First-principles data

Calculations on monoclinic YInSc2Al2N6 (Cm) with r2SCAN+SOC yield a theoretical min. direct gap of 1.945 eV.
With hybrid DFT (HSE06), we obtain for orthorhombic MgCdSeS (Pmm2) (under biaxial strain of -2.25% in the (001) plane) a theoretical min. direct gap of 1.805 eV, an energy difference ΔE with respect to the unstrained lattice of 9.417 meV atom⁻¹ and a direction-averaged in-plane stress σip (positive for tension) of -3.367 GPa.
Calculations on orthorhombic Cs3TaS2Se2 (Fmm2) (under biaxial strain of -2% in the (001) plane) with DD-r2SCANH yield a theoretical min. direct gap of 4.573 eV.
Calculations on rhombohedral RbYS2 (R-3m) with hybrid DFT (HSE06) yield a theoretical min. direct gap of 4.013 eV.
Calculations on rhombohedral CaHgCl2 (R-3m) (under +1.12% shear between [0001] and [11-20]) with LC-ωPBE yield a theoretical min. direct gap of 8.164 eV.
Calculations on trigonal Y2S2Te (P-3m1) with hybrid DFT (HSE06) yield a theoretical min. direct gap of 2.914 eV.
With HSE03, we obtain for tetragonal SrMg2P2 (I4/mmm) a theoretical min. direct gap of 1.795 eV.
With hybrid DFT (HSE06), we obtain for Zn2AlBiO6 (R3) a theoretical min. direct gap of 2.822 eV and a directionally averaged hole effective mass (harmonic mean) of 1.818 m_e.
Experimentally, unstrained WSnO4 (β, cubic, P213) has a band gap of 2.6 eV. Calculations on orthorhombic WSnO4 (Pnna) (under biaxial strain of +2.25% in the (100) plane) with hybrid DFT (HSE06) (remark: doubtful: two programs disagree under PBEsol) yield a theoretical min. direct gap of 2.555 eV.
With HISS+SOC, we obtain for AgPbInS3 (Cm) a theoretical min. direct gap of 2.876 eV.
Calculations on tetragonal CdZn4S4Se (I-4m2) with SCAN+rVV10 yield a theoretical min. direct gap of 2.061 eV.
Calculations on rhombohedral CsBrF6 (R-3m) with rMS-RPBEl yield a theoretical min. direct gap of 4.160 eV.